With DFT-r2SCAN, we obtain for ScBC (space group Immm) an absolute value of the nuclear quadrupole coupling constant of boron of 0.408 MHz, a highest B NQR frequency of 0.207 MHz, a zz component of the C electric-field-gradient tensor in its principal axis system of 1.30 ×10²¹ V/m² and a C quadrupolar asymmetry parameter ηQ of 0.01.
Calculations on CrGe2La6Se14 (space group P1, triclinic) with r2SCAN+rVV10 yield a volume of 26.4 Å^3/atom.
With DFT-r2SCAN, we obtain for orthorhombic O12Sc2W3 a pressure coefficient of the band gap dE_g/dP of 84.0 meV/GPa, a calculated band gap volume deformation potential of -2.74 eV, a calculated volume deformation potential of the minimum direct band gap of -3.33 eV and a bulk modulus of elasticity of 32.7 GPa.
Calculations on Hg7P6Br4 (space group P21/c) with DFT-r2SCAN yield an energy above the convex hull of 0.0 meV per atom, an E_coh per atom of 1.99 eV/atom, a density of 7.20 g/cc and a heat of formation with spin-orbit effects included of -0.307 eV/atom.
With DFT-r2SCAN, we obtain for Bi4V2O11 (bismuth vanadium oxide) (space group P1, triclinic) a stiffness coefficient c44 of 19.3 GPa, a stiffness coefficient c55 of 14.9 GPa, a stiffness coefficient c66 of 15.0 GPa, a stiffness coefficient c14 of 3.9 GPa, a stiffness coefficient c15 of -6.5 GPa and a stiffness coefficient c16 of -2.4 GPa.
Calculations on MnFeO4 (manganese iron oxide) (space group P2/c, monoclinic) with r2SCAN+U yield a 3d-projected local density of states at the Fermi level per eV per manganese atom of 0.12, a 3d-projected local density of states at the Fermi level per eV per iron atom of 0.17 and a 2p-projected local density of states at the Fermi level per eV per oxygen atom of 0.26.
With r2SCAN+rVV10, we obtain for C6H10Cl2CuN14 (space group P21/c) an average Bader volume of Cu of 10.5 Å³, an average Bader volume of C of 7.7 Å³, an average Bader volume of N of 13.0 Å³, an average Bader volume of H of 5.5 Å³ and an average Bader volume of Cl of 26.5 Å³.
Calculations on Sc2Pd2Si3 (scandium palladium silicide) (space group Cmcm, orthorhombic) with DFT-r2SCAN yield a zz component of the Pd electric-field-gradient tensor in its principal axis system of -3.97 ×10²¹ V/m², a Pd quadrupolar asymmetry parameter ηQ of 0.06, an absolute value of the nuclear quadrupole coupling constant of palladium of 63.3 MHz and a highest Pd NQR frequency of 19.0 MHz.
With r2SCAN+rVV10, we obtain for FO2V (space group Pnma, orthorhombic) an energy above the convex hull of 8 meV per atom, an E_coh per atom of 5.54 eV/atom and a density of 3.60 g/cc.
With DFT-r2SCAN, we obtain for Hf2Zn3In3 (space group Pmmm) a calculated band gap of 0.00 eV.
With r2SCAN+rVV10, we obtain for C16H12O11U (space group P-1, triclinic) an energy above the convex hull of 148 meV per atom, an E_coh per atom of 5.49 eV/atom, a density of 2.45 g/cc and a heat of formation with spin-orbit effects included of -0.773 eV/atom.
With DFT-r2SCAN, we obtain for Tl8Pb intermetallic (space group I4/mmm, tetragonal) a zz component of the Pb electric-field-gradient tensor in its principal axis system of 7.87 ×10²¹ V/m² and a Pb quadrupolar asymmetry parameter ηQ of 0.00.
Calculations on Y2Sc2In2O (space group I4/mmm) with DFT-r2SCAN (remark: metallic, and in good metals electrons carry most of the heat) yield a B/G of 1.53, a longitudinal speed of sound of 5.19 km/s, a speed of sound (transverse waves) of 3.06 km/s, an average acoustic velocity of 3.40 km/s, a T_Debye of 359 K and a minimum phonon thermal conductivity of 0.79 W/m-K.
With DFT-r2SCAN, we obtain for ordered ScZr0.5Ti0.5P2 (space group P2/m, monoclinic) a volume of 17.8 Å^3/atom.
Calculations on ordered CdGe0.5Si0.5As2 (space group I-4, tetragonal) with r2SCAN+rVV10 yield an ab-plane effective electron mass of 0.066 m0 and a me*[001] of 0.055 m0.
Calculations on HfAuZn intermetallic (space group P-6m2, hexagonal) with DFT-r2SCAN yield a L* (CIELAB colour) of 80, a color coordinate a* of 1, a colour coordinate b* of 5 and a CIELAB chroma C* of 5.
Calculations on BrIn5S5 (space group Pmn2_1, orthorhombic) with DFT-r2SCAN yield an average Bader volume of In of 20.4 Å³, an average Bader volume of S of 27.9 Å³ and an average Bader volume of Br of 31.8 Å³.
With DFT-r2SCAN, we obtain for AuRhS2 (gold rhodium sulfide) (space group C2/c, monoclinic) an energy above the convex hull of 70 meV per atom, an E_coh per atom of 4.13 eV/atom, a density of 8.18 g/cc and a heat of formation with spin-orbit effects included of -0.427 eV/atom.
With DFT-r2SCAN, we obtain for BaTi5O11 (space group P21/c) a mh* (∥ b) of 2.1 m0, a hole eff. mass (6° from c) of 3.8 m0 and a hole effective mass at 6 degrees from the direction perpendicular to the bc plane of 5.4 m0.
With DFT-r2SCAN, we obtain for Fe3Ir2Pt (space group P4/mmm) a shear modulus of elasticity of 111 GPa, an E-modulus of 288 GPa, a Poisson coefficient of 0.30, a density of 15.3 g/cc, a bulk modulus of elasticity of 236 GPa and a Ranganathan–Ostoja-Starzewski anisotropy index of 1.0.
With DFT-HSE06, we obtain for Ta4CTe5 (space group C2/m) a calculated band gap of 0.00 eV.
Calculations on AcB2IO4 (space group P-1, triclinic) with DFT-r2SCAN yield an enthalpy of formation of -2.81 eV/atom.
With DFT-r2SCAN, we obtain for YIn3S6 (space group P21/m) an average Bader volume of Y of 14.4 Å³, an average Bader volume of In of 15.4 Å³ and an average Bader volume of S of 26.1 Å³.
Calculations on Nb3VMn2 intermetallic (space group P4/mmm, tetragonal) with DFT-r2SCAN yield a 4d-projected local density of states at the Fermi level per eV per niobium atom of 0.28, a 3d-projected local density of states at the Fermi level per eV per vanadium atom of 1.00 and a 3d-projected local density of states at the Fermi level per eV per manganese atom of 0.44.